Computed values

r2SCAN+rVV10 run on Ga₄NiPd₂Ca [R-3m, No. 166], copper-for-palladium substitution (CuPd), 1 of 8 replaced finished: near-Fermi-level density of states (DOS, window half-width ≈ 0.4 eV) = 0.364 states/eV per atom
hybrid DFT (HSE06) run on AlInCu₂Ni₂Ti₂ [P-4m2, No. 115] finished: near-Fermi-level density of states (DOS, window half-width ≈ 0.4 eV) = 0.353 states/eV per atom
r2SCAN+rVV10 run on AlV₃ [P4/mmm, No. 123], iron-for-vanadium substitution (Fe(V)) (9-fold site), 1 of 24 replaced (remark: doubtful) finished: near-Fermi-level density of states (DOS, window half-width ≈ 0.4 eV) = 0.581 states/eV per atom, spin polarization near E_F = 4.36 %, total magnetization of the cell = 3.628 μB, max. atomic spin moment m_s = 2.398 μB
BEEF-vdW run on Ni₄TaZr [F-43m, No. 216] finished: near-Fermi-level density of states (DOS, window half-width ≈ 0.4 eV) = 1.272 states/eV per atom